| Crystal | Case | Functional | Remark | Result |
|---|---|---|---|---|
| amorphous-phase TiO₂ | reaction Ti-O + H2O → Ti-OH + H-O of one molecule with one Ti-O bond, state: product, site: one 1.92 Å bond selected for low TS energy, attacked Ti neighbours: 5 O, leaving O neighbours: 3 Ti, angles to the bond at O: 105°, 114° | r²SCAN+rVV10 | a learned potential made the glass; other bonds change too; the attacked bond doesn't fully break | distance from the attacked Ti to the leaving O 2.08 Å; distance from the attacked Ti to the molecule's O 2.10 Å; distance from the molecule's O to the transferred H 2.17 Å; distance from the leaving O to the transferred H 1.00 Å |
| In_Cu in Cu(100) (site depth 3.6 Å) | - | RPBE on rescaled rev-vdW-DF2 geometries | the same calculation in rev-vdW-DF2 missed its lab check on pure metals | substitution energy (In taken from gaseous InH3 minus 3/2 H2, Cu returned to solid Cu) -1.36 eV; segregation energy (from the like site 5.4 Å deep, negative if this site is favored) 0.00 eV |
| H-covered Si(001)-2×1 with rebonded SB steps | reaction Si2H6(g) + H* → Si2H5* + H2(g) (exchange with a surface group; the molecule's Si atom gives one of its own H atoms to the leaving group, and takes the surface's) at a surface Si atom that is rebonded to a step, 4.73 nm² cell | transition-state theory on ωB97M-V//r²SCAN+rVV10 with a CCSD(T) cluster correction | not checked against measurements | log10 of the rate of crossing the barrier in s⁻¹ (from the gas at 1 Torr, per free site, 400 °C) -10.5; log10 of the rate of crossing the barrier in s⁻¹ (from the gas at 1 Torr, per free site, 600 °C) -7.1; log10 of the rate of crossing the barrier in s⁻¹ (from the gas at 1 Torr, per free site, 800 °C) -5.0; log10 of the rate of crossing the barrier in s⁻¹ (from the gas at 1 Torr, per free site, 1000 °C) -3.5; log10 of the rate constant of crossing the barrier in s⁻¹ (from the adsorbed state, 400 °C) -3.5; log10 of the rate constant of crossing the barrier in s⁻¹ (from the adsorbed state, 600 °C) 0.5 |
| Mo(110), with half a layer of O in threefold hollows (2×1) | HfCl4 adsorbed, 1.12 nm² cell, gas at 10 Pa | transition-state theory on optB88-vdW//r²SCAN+rVV10 | not checked against measurements | log10 of the equilibrium fractional coverage by the intact molecule, ignoring reactions (250 °C) 0.0 |
| gaseous FeCl2(CO)4 | name: tetracarbonyldichloroiron | binary-encounter-Bethe (BEB) theory on Hartree-Fock orbitals with an ωB97M-V threshold | not checked against measurements; Hartree-Fock's electronic state may differ from DFT's | electron-impact ionization rate coefficient (Maxwellian electrons, kT = 2 eV) 8.3e-16 m³/s; electron-impact ionization rate coefficient (Maxwellian electrons, kT = 3 eV) 5.5e-15 m³/s; electron-impact ionization rate coefficient (Maxwellian electrons, kT = 5 eV) 3e-14 m³/s; electron-impact ionization rate coefficient (Maxwellian electrons, kT = 10 eV) 1.4e-13 m³/s |
| hydrogen-passivated silicon (001) 2×1 surface with one Sb neighbour in the top layer, at the nearest equivalent site not bonded to the reaction site | reaction H* + H* → H2(g) (recombinative desorption) at neighbouring atoms of two dimers in one row (Si-H and Si-H), no H on Sb, 2.36 nm² surface cell | RPBE//r²SCAN+rVV10 | not checked against measurements | reaction energy (to the separated products) 2.09 eV; reaction energy (to the adsorbed products, before desorption) 2.12 eV; desorption energy of the gaseous product -0.03 eV |
| β-MoSi₂ | Ge_Si | r2SCAN meta-GGA | may be far off, from a poor partition | Bader charge of the Ge atom (defect charge 0) -0.21 e |
| bare (001) surface of C54-TiSi₂ | surface Ti atom (bonded to 8 Si, and to 2 F and W of the adsorbate; 0.2 Å above the adsorbate-free surface's top heavy atom) beside intact adsorbed WF6, 0.64 nm⁻² coverage | RPBE ΔSCF on r²SCAN+rVV10 geometries | its lab check passed, but had no case like this; the thin slab distorts; the surface is metastable, as it has a lower form; its calibration, in a metal, may not carry over; at best metastable, as a reacted form is lower | core-level Ti 2p3/2 binding energy (from the Fermi level, calibrated to one measured line) 454.36 eV |